{"formula": "La4IrCu2Si3HBr", "sg": "P3m1", "xc": "DFT (r2SCAN)", "mass density [g/cm3]": 6.64, "energy above the lowest-energy combination of other phases [meV/atom]": 42, "cohesive energy (E_coh) [eV/atom]": 4.96, "DOS at the Fermi level [per eV per atom]": 0.45}
{"formula": "NaAg3O4", "sg": "Pmmm", "xc": "DFT (r2SCAN)", "mass density [g/cm3]": 6.41, "energy above the lowest-energy combination of other phases [meV/atom]": 55, "cohesive energy (E_coh) [eV/atom]": 3.09, "DOS at the Fermi level [per eV per atom]": 0.36}
{"formula": "cubic ZrW2O8", "sg": "P2_13", "xc": "r2SCAN+rVV10", "mass density [g/cm3]": 5.03, "energy above the lowest-energy combination of other phases [meV/atom]": 87, "cohesive energy (E_coh) [eV/atom]": 6.79, "experiment": "density 5210 kg/m³ (cubic)"}
{"formula": "Hf2TaO2N3", "sg": "Cmcm", "xc": "DFT (r2SCAN)", "mass density [g/cm3]": 9.43, "energy above the lowest-energy combination of other phases [meV/atom]": 11, "cohesive energy (E_coh) [eV/atom]": 7.50}
{"formula": "RbVMoO6", "sg": "Pnma", "xc": "DFT (r2SCAN)", "mass density [g/cm3]": 3.98, "energy above the lowest-energy combination of other phases [meV/atom]": 19, "cohesive energy (E_coh) [eV/atom]": 5.46}
{"formula": "Y2Pd", "sg": "Fd-3m", "case": "no spin", "xc": "DFT (r2SCAN)", "mass density [g/cm3]": 6.26, "cohesive energy (E_coh) [eV/atom]": 4.70, "DOS at the Fermi level [per eV per atom]": 0.837}
{"formula": "HfTiO4", "sg": "P2/c", "xc": "DFT (r2SCAN)", "mass density [g/cm3]": 7.67, "energy above the lowest-energy combination of other phases [meV/atom]": 17, "cohesive energy (E_coh) [eV/atom]": 7.28, "experiment": "HfTiO4 (Pbcn): density 7.21 g/cm³"}
{"formula": "VBe3", "sg": "P6_3/mmc", "xc": "DFT (r2SCAN)", "mass density [g/cm3]": 3.49, "energy above the lowest-energy combination of other phases [meV/atom]": 120, "cohesive energy (E_coh) [eV/atom]": 4.11, "DOS at the Fermi level [per eV per atom]": 0.29}